Computed values

[LDA] La4FeCuCo2Ge8 in Cm, monoclinic, at 2.5 GPa: density of states within about 0.4 eV of the Fermi energy = 0.582 states/eV per atom
[PET-OMat-S (machine-learned potential)] Mn-Co-Pd-Ni compound MnCoPd2Ni8 in P-1, triclinic, +0.8% biaxial strain parallel to (001): atomic volume = 11.9 Å3/atom